Formula	Space group	System	Functional	Workfunction [eV]
Ruddlesden–Popper Sr4V3O10	-	(101) face, O-terminated, with Sr, O, Sr and O beneath	r2SCAN	2.86
monoclinic Y6PtSe2S3	C2/m, no. 12	(001) face, terminated by a half layer of S, with Y and Se beneath	r2SCAN	3.62
orthorhombic NbNiP2	Pnma, no. 62	(101) face, NiP-terminated, with Ni beneath	r2SCAN	4.68
Ba2PtZn3	Fmmm	(010) surface, ending in BaPtZn over BaZn2	r2SCAN	2.76
orthorhombic Pd2Sn	-	(001) face, Pd-terminated, with Sn beneath	r2SCAN	4.49
Sm3Ir2Si2	Cmcm	(100) surface, ending in Sm3Ir2Si2 over Sm3Ir2Si2	r2SCAN	3.56
tetragonal NbGa2Al	I-4m2, no. 119	(101) face, terminated by a half layer of Ga, with Ga and Nb beneath	r2SCAN	4.55
SrLa3Cr4O12	Cm	(001) surface, ending in O over Cr2O2, O and La2O2	r2SCAN	4.82
tetragonal Y3ZnAl2	P4/mmm, no. 123	(001) face, Zn-terminated, with Y beneath	r2SCAN	4.25
hexagonal Sc3IrGa3Si2	P-62m, no. 189	(10-11) face, Ga-terminated, with Sc beneath	r2SCAN	3.69
rhombohedral LaMg2Ni9	R-3m, no. 166	(0001) face, terminated by 3 Ni, with Mg beneath	r2SCAN	4.76
cubic Ti4O3N	Pm-3m, no. 221	(110) face, terminated by a half layer of Ti2O2, with Ti2ON beneath	r2SCAN	2.57